Ba3Pd4Ag2 in C2/m | r2SCAN | shear modulus: 17.5 GPa | Young's modulus: 47.4 GPa | Poisson ratio: 0.35 | density: 7.51 g/cm³ | hydrostatic bulk modulus: 52.8 GPa | universal anisotropy index: 1.5
Pd7Pt2In3 in Fmmm | r2SCAN | volume: 16.1 Å³ per atom